Computed values

monoclinic HfO2 (space group P21/c), Sn on Hf's site next to interstitial Li, net spin 1 μB at charge 0 and 0 μB at charge -1, in a metastable form at charge 0
functional: DD-r2SCAN
remark: one charge is never the lowest (negative U); such barriers missed their lab check, and real ones can be far lower
classical electron trapping barrier from configuration-coordinate potential energy curves, defect charge 0 before capture: 0.19 eV
Marcus electron-capture barrier, q = 0: 0.14 eV

grain boundary diffusion of Ta in bcc Mo along the Σ5(210)[001] symmetric tilt boundary
functional: RPBE
remark: the same calculation in r2SCAN missed its lab check; may depend on the cell's width
migration energy of the Ta–vacancy pair on Mo sites along [001]: 2.02 eV
migration energy of the Ta–vacancy pair on Mo sites along [1-20]: 3.05 eV
tantalum interstitial or interstitialcy migration barrier in the [1-20] direction: 2.41 eV